Calculated properties

MgScAg4 (F-43m, cubic) was studied in PET-OMat-S (machine-learned potential), where its G_VRH equals 27.74 GPa, its E_Hill equals 73.97 GPa, its elastic constant C11 equals 100.2 GPa, its elastic constant C12 equals 60.89 GPa, its elastic constant C44 equals 34.97 GPa and its highest Γ-point phonon frequency of the simulation cell equals 247.9 1/cm.

Y2Si3 (Imm2, orthorhombic) was studied in MACE-MPA-0 (machine-learned potential), where its G_VRH equals 45.72 GPa, its E_Hill equals 114.6 GPa, its VRH Poisson's ratio equals 0.253, its v_L (polycrystal) equals 5.821 km/s, its aggregate shear-wave velocity V_S equals 3.347 km/s and its Debye temperature from elastic wave velocities equals 399.1 K.

BeMg3Se2Te2 (Pmm2, orthorhombic) was studied in GGA-PBEsol, where its G_VRH equals 15.99 GPa, its E_Hill equals 43.04 GPa, its VRH Poisson's ratio equals 0.346, its v_L (polycrystal) equals 4.207 km/s and its aggregate shear-wave velocity V_S equals 2.041 km/s.

Within r²SCAN, Ga4AsSb3 (P-4m2, tetragonal) is found to have a G_VRH of 36.98 GPa, an E_Hill of 91.45 GPa, an elastic constant C11 of 114.3 GPa, an elastic constant C12 of 19.14 GPa and an elastic constant C13 of 40.36 GPa.

Sc2H2FBr3 (P3m1, trigonal) was studied in PET-MAD-S 1.6+D3(BJ) (machine-learned potential), where its G_VRH equals 24.87 GPa, its E_Hill equals 62.66 GPa, its elastic constant C11 equals 147.2 GPa, its elastic constant C12 equals 48.16 GPa, its elastic constant C13 equals 9.51 GPa and its elastic constant C33 equals 44.19 GPa.

NaK2F3 (I4/mmm, tetragonal) was studied in GGA-PBEsol, where its G_VRH equals 19.87 GPa, its E_Hill equals 50.11 GPa, its elastic constant C11 equals 59.41 GPa, its elastic constant C12 equals 29.43 GPa and its elastic constant C13 equals 15.61 GPa.

Within GGA-PBEsol, Ca2PI (R-3m, rhombohedral) is found to have a G_VRH of 23.09 GPa, an E_Hill of 57.28 GPa, an elastic constant C11 of 76.11 GPa, an elastic constant C12 of 21.33 GPa and an elastic constant C13 of 20.50 GPa.

Within SevenNet-0 (machine-learned potential), VWCu2 (Cmmm, orthorhombic) is found to have a G_VRH of 32.74 GPa, an E_Hill of 92.69 GPa, a VRH Poisson's ratio of 0.416, a v_L (polycrystal) of 4.471 km/s, an aggregate shear-wave velocity V_S of 1.698 km/s and a Debye temperature from elastic wave velocities of 242.5 K.

InAl4As4Bi (R3m, rhombohedral) was studied in PET-MAD-S 1.6+D3(BJ) (machine-learned potential), where its G_VRH equals 32.03 GPa, its E_Hill equals 81.81 GPa, its elastic constant C11 equals 106.8 GPa, its elastic constant C12 equals 40.30 GPa, its elastic constant C13 equals 33.12 GPa and its elastic constant C33 equals 124.6 GPa.

Rb2MgHgF6 (Fm-3m) was studied in PET-MAD-S 1.6 (machine-learned potential), where its G_VRH equals 23.88 GPa, its E_Hill equals 63.95 GPa, its elastic constant C11 equals 104.8 GPa, its elastic constant C12 equals 46.87 GPa, its elastic constant C44 equals 20.98 GPa and its VRH Poisson's ratio equals 0.339.

NaLi2AlF6 (R-3, rhombohedral) was studied in GGA-PBEsol, where its G_VRH equals 34.77 GPa, its E_Hill equals 87.45 GPa, its elastic constant C11 equals 107.8 GPa, its elastic constant C12 equals 35.65 GPa and its elastic constant C13 equals 32.50 GPa.

Li2BaAsP (I4mm, tetragonal) was studied in PET-MAD-S 1.6 (machine-learned potential), where its G_VRH equals 39.95 GPa, its E_Hill equals 91.61 GPa, its elastic constant C11 equals 103.7 GPa, its elastic constant C12 equals 24.39 GPa, its elastic constant C13 equals 17.66 GPa and its elastic constant C33 equals 70.09 GPa.

Within SevenNet-l3i5 (machine-learned potential), Mg4ZnSe5 (I4/m, tetragonal) is found to have a G_VRH of 33.03 GPa, an E_Hill of 85.06 GPa, an elastic constant C11 of 106.5 GPa, an elastic constant C12 of 46.22 GPa, an elastic constant C13 of 46.95 GPa and an elastic constant C33 of 107.0 GPa.

Within PET-OMat-S (machine-learned potential), CuAsTe (P-3m1) is found to have a G_VRH of 14.78 GPa, an E_Hill of 40.78 GPa, an elastic constant C11 of 76.52 GPa, an elastic constant C12 of 57.14 GPa, an elastic constant C13 of 36.45 GPa and an elastic constant C33 of 95.34 GPa.

Within WC, CsGeSb (P3m1, trigonal) is found to have a G_VRH of 16.01 GPa, an E_Hill of 40.48 GPa, an elastic constant C11 of 55.52 GPa, an elastic constant C12 of 16.69 GPa, an elastic constant C13 of 18.19 GPa and an elastic constant C33 of 41.85 GPa.

Within PET-OMAD-S (machine-learned potential), Cd3Sn3S2Se4 (P-3m1, trigonal) is found to have a G_VRH of 19.52 GPa, an E_Hill of 52.80 GPa, an elastic constant C11 of 82.47 GPa, an elastic constant C12 of 40.08 GPa, an elastic constant C13 of 53.01 GPa and an elastic constant C33 of 82.68 GPa.